First-principles data

## In4N3As (P3m1, #156), neutral vacant nitrogen site (site 1 of 3), 32-atom cell
optB88-vdW results
computed energy gap between occupied and unoccupied states: 0.000 eV

## CoPt7 (Fm-3m, #225), manganese replacing cobalt, 1 in 4
r²SCAN results
largest local magnetic moment (spin contribution): 4.266 μB

## Fe9PtPd2 (P-3m1), (0001) surface, 6.4 Å film
r²SCAN results
workfunction: 4.78 eV

## LiBaBi (P63/mmc, #194), neutral hydrogen interstitial, 24-atom cell
PBEsol results
computed widest band gap in the vicinity of the Fermi level: 0.597 eV
computed energy gap between occupied and unoccupied states: 0.000 eV

## GaSiO3 (P-31m)
MACE-MPA-0 (machine-learned potential) results
modulus of rigidity (Hill average): 63.93 GPa
polycrystalline Young's modulus (Hill): 162.8 GPa
elastic modulus C11: 260.1 GPa
elastic modulus C12: 94.28 GPa
elastic modulus C13: 52.79 GPa
elastic modulus C33: 184.4 GPa

## Pt6Pd4Si5 (C2, #5), nickel replacing platinum (site 5 of 6), 1 in 12
PBEsol results
density of electronic states g(E) within roughly 0.4 eV on either side of the Fermi level: 0.357 states/eV per atom

## FePt2 (I4/mmm, #139), (001)-oriented surface, 5.7 Å film
MACE-MPA-0 (machine-learned potential) results
surface formation energy: 1.44 J m-2

## cubic CaSiO3 perovskite (Pm-3m), Pd substituting for Ca, 12.5% Pd
PBE0-1/3 results
total spin moment m_s of the cell: 2 μB
largest local magnetic moment (spin contribution): 1.605 μB